V3Mo8 (space group C2/m, monoclinic), Ti substituting for vanadium (site 2 of 2), substitution level 1/9 by SOGGA11 (remark: doubtful: it includes the strain energy of another functional's geometry) → energy of substitution -0.1 eV
Hf3TiAs4 (space group P3m1), Zr substituting for Ti, 1 in 4 by PBEsol → energy of substitution -0.3 eV
In3GaSe2S2 (space group Pm, monoclinic), As substituting for S (site 1 of 4), substitution level 1/8 by optPBE-vdW (remark: doubtful: it includes the strain energy of another functional's geometry) → energy of substitution 1.7 eV
Sr8AuP5 (space group I-4, tetragonal), As substituting for P (site 2 of 2), substitution level 1/10 by PBEsol → energy of substitution -0.1 eV
Ru2CoNi2Al5 (space group P4/mmm, tetragonal), Fe substituting for Ru, substitution level 1/8 by r2SCAN (remark: doubtful) → energy of substitution 1.1 eV
Sr2LaInTe4 (space group P2/m, monoclinic), Se substituting for Te (next to 2 In, 1 La and 3 Sr), substitution level 1/16 by r2SCAN+D3(BJ) (remark: doubtful: it includes the strain energy of another functional's geometry) → energy of substitution -0.5 eV
ScFe4Ga (space group F-43m), Hf substituting for Sc, 1 in 4 by PET-OMat-S (machine-learned potential) → energy of substitution -0.2 eV
Cu4Ga3AlSe8 (space group P1, triclinic), As substituting for Se (site 4 of 8), substitution level 1/16 by r2SCAN → energy of substitution 1.3 eV
Cs2KInCl6 (space group Fm-3m, cubic), Cd substituting for In, substitution level 1/4 by r2SCAN+rVV10 → energy of substitution 2.8 eV
Cd2SnS2Se (space group P3m1, trigonal), Cl substituting for Se, substitution level 1/4 by LDA (remark: doubtful: it includes the strain energy of another functional's geometry) → energy of substitution -0.6 eV
Bi2Sb2STe5 (space group P-1), Sn substituting for Sb, 1 in 6 by rVV10 → energy of substitution -0.1 eV
Rh3Al (space group P4/mbm, tetragonal), Pb substituting for Al, substitution level 1/8 by PBEsol → energy of substitution 2.6 eV
Hg2Zn6S5Se3 (space group R3m, rhombohedral), Cl substituting for Se (site 1 of 3), substitution level 1/9 by r2SCAN+D3(BJ) (remark: doubtful: it includes the strain energy of another functional's geometry) → energy of substitution 1.0 eV
Fr3K2AgSb2 (space group R-3m, rhombohedral), Te substituting for Sb, substitution level 1/8 by PBEsol (remark: doubtful) → energy of substitution -0.4 eV
Na2PtTe2 (space group Cmc21), As substituting for Te (5-fold site), 1 in 12 by PBEsol → energy of substitution 1.1 eV
Ti4Pd (space group I4/mmm, tetragonal), Nb substituting for Ti (next to 1 Pd and 13 Ti), substitution level 1/20 by r2SCAN+SOC (remark: doubtful: it includes the strain energy of another functional's geometry) → energy of substitution -0.2 eV